Computed values

* In2 S1 Se1 in P-6m2: PBE+D3(BJ) incompressibility 28 GPa
* In1 Tl5 Y2 in I4/mmm: MACE-MPA-0 (machine-learned potential) incompressibility 50 GPa
* Ru in Fm-3m: AM05 incompressibility 347 GPa; vs experiment: Ru (hcp, P63/mmc): bulk modulus 327 GPa
* CsBaClBr2 in P4/mmm, on the lattice of CsPbClBr2: MACE-MPA-0+D3(BJ) (machine-learned potential) incompressibility 35 GPa